DFT results

HfTiO4 (space group C2/m), +2% biaxial strain in the (010) plane
functional: PET-OMat-S (machine-learned potential)
E_strained − E_unstrained: 10.10 meV atom⁻¹
mean in-plane stress σ_∥ (positive = tensile): 5.894 GPa

scandium gallium aluminum oxide (Sc2GaAlO6) (space group No. 187), (0001) in-plane biaxial strain of -3.6%
functional: r2SCAN
calculated band-gap energy: 3.95 eV

ordered Sn0.3Si0.2Ge0.5 (space group No. 160), [0001] axis strained uniaxially by -0.8%
functional: PBE
avg. transverse strain ε_T: 0.148 %

MoTiN2O2 (space group No. 12), (010) in-plane biaxial strain of -0.5%
functional: PBEsol
E_strained − E_unstrained: 0.818 meV atom⁻¹
mean in-plane stress σ_∥ (positive = tensile): -1.874 GPa

MoPI (space group No. 187), P = 6 GPa
functional: PBE+D3(BJ)
change in cell volume: -6.966 %

NiSb2Te4, sheet, +3% biaxial strain in its plane
functional: PBE
average distance from each atom to its closest neighbor: 2.894 angstrom
thickness between the outermost atoms: 10.16 angstrom
minimum first-shell distance around Sb: 2.995 angstrom
longest Sb–neighbour distance in the first coordination sphere: 3.217 angstrom

Mg3Cd2O5 (space group I4/mmm)
functional: PET-OMAD-S (machine-learned potential)
volume per atom: 11.1 Å³/atom

LaSb2As3 (space group P-6m2), +0.75% biaxial strain in the (10-10) plane
functional: LDA
remark: doubtful
density of electronic states g(E) within roughly 0.2 eV on either side of the Fermi level: 0.389 states/eV per atom

tantalum platinum selenide (TaPtSe4) (space group No. 10)
functional: LDA
remark: doubtful: it includes the strain energy of another functional's geometry
E_f: -0.46 eV atom⁻¹

Ga2TiO5 (space group C2/c), +0.8% uniaxial strain along [010]
functional: PET-MAD-S 1.6 (machine-learned potential)
volume per atom: 10.2 Å³/atom

calcium titanium niobium selenide (Ca2TiNbSe6) (space group No. 164)
functional: PBEsol
DOS at E_F: 0.188 states/eV per atom

ZrNb2TaSi8 (space group C222), +2.4% biaxial strain in the (001) plane
functional: PET-OMAD-S (machine-learned potential)
volume per atom: 15.3 Å³/atom